At the DD-r2SCANH level, Cu2K3CsP2 (space group Pm, No. 6) shows a theoretical largest gap near E_F of 2.044 eV and a theoretical HOMO-LUMO gap of 2.044 eV.
According to GW (G0W0 from r2SCAN), a neutral vacant sulfur site (VS) (site 4 of 5) in HgCd7S7Se (space group Cm, No. 8) (calculated in a cell of 32 atoms) has a theoretical largest gap near E_F of 2.003 eV and a theoretical HOMO-LUMO gap of 2.003 eV.
According to DSH, a titanium-for-scandium substitution (TiSc) in Sc2CsF7 (space group Cmmm, No. 65) (sublattice concentration 1/8) (remark: doubtful) has a theoretical largest gap near E_F of 8.270 eV.
At the RS-DDH level, a neutral vacant chlorine site (VCl) in AgLuCs2Cl6 (space group Fm-3m, No. 225) (calculated in a cell of 40 atoms) (remark: doubtful) shows a theoretical largest gap near E_F of 2.724 eV.
At the PBEsol level, a germanium-for-silicon substitution (GeSi) (site 1 of 3) in HP2-SiS2 (space group P21/c, No. 14) (sublattice concentration 1/12) shows a theoretical largest gap near E_F of 2.347 eV and a theoretical HOMO-LUMO gap of 2.347 eV.
According to r2SCANh, NbVO5 (space group Pnma) has a theoretical largest gap near E_F of 3.083 eV and a theoretical HOMO-LUMO gap of 3.083 eV.
According to LDA, a neutral Te vacancy (next to 2 Hg and 2 Zn) in HgZnSeTe (space group Pm) (24-atom cell) has a theoretical largest gap near E_F of 0.554 eV and a theoretical HOMO-LUMO gap of 0.554 eV.
According to HSE06, Ga substituting for Si in Ca2GeSiN4 (space group I-4) (1 in 4) has a theoretical largest gap near E_F of 3.787 eV, a theoretical HOMO-LUMO gap of 0.343 eV, a total spin moment per cell of 1 μB and a maximum local spin moment of 0.142 μB.
At the HSE06 level, In2STe2 (space group Fdd2, No. 43) shows a theoretical largest gap near E_F of 1.857 eV and a theoretical HOMO-LUMO gap of 1.857 eV.
At the r2SCAN+D4 level, a bromine-for-sulfur substitution (BrS) (site 3 of 3) in a sheet of In2S3 (sublattice concentration 1/12) shows a theoretical largest gap near E_F of 2.077 eV and a theoretical HOMO-LUMO gap of 0.000 eV.
According to HSE06, a silicon-for-antimony substitution (SiSb) (site 1 of 3) in BiSn2Sb3Te8 (space group R3m, No. 160) (8.33% Si doping) has a theoretical largest gap near E_F of 0.460 eV and a theoretical HOMO-LUMO gap of 0.000 eV.
At the GW (G0W0 from r2SCAN) level, AgC4N3 (space group Ima2) shows a theoretical largest gap near E_F of 5.950 eV and a theoretical HOMO-LUMO gap of 5.950 eV.
At the GW (G0W0 from r2SCAN) level, H2FePO5 (space group C2/c, No. 15) (remark: not the ground state) shows a theoretical largest gap near E_F of 3.664 eV and a theoretical HOMO-LUMO gap of 3.664 eV.
According to WC, Cd3PCl3 (space group Pm, No. 6) has a theoretical largest gap near E_F of 1.206 eV and a theoretical HOMO-LUMO gap of 1.206 eV. Experimentally, Cd3PCl3 (phase not stated) has an optical gap of 2.7 eV (UV-visible absorption).
At the HSE06 level, a neutral vacant sulfur site (VS) (next to 2 Sn and 1 Zr) in Sn2ZrHfS8 (space group C2/m, No. 12) (calculated in a cell of 24 atoms) shows a theoretical largest gap near E_F of 0.445 eV and a theoretical HOMO-LUMO gap of 0.000 eV.
At the HSE06 level, Zn3CdS2Te2 (space group P-4m2, No. 115) shows a theoretical largest gap near E_F of 1.802 eV and a theoretical HOMO-LUMO gap of 1.802 eV.